formula  symmetry  theory  volume [Å³/atom]
tetragonal NaCa$_2$Mg$_8$Rh$_4$  I4/mmm  r2SCAN  19
trigonal Zr$_3$C$_2$Bi$_2$  P-3m1  r2SCAN  21
orthorhombic RaAg$_2$GeS$_4$  I222  r²SCAN+rVV10  24
Pt2NiAl  P4/mmm  r2SCAN  14
tetragonal NaBaHfSbO$_6$  P4$_2$/mmc  HSE06  13
tetragonal tetratantalum hafnium pentacarbide (HfTa$_4$C$_5$)  I4/m  r2SCAN  11
rhombohedral WMo$_2$C$_2$O$_2$  R-3m  r2SCAN  11
Ni19OsO20  P-1  r²SCAN+U  9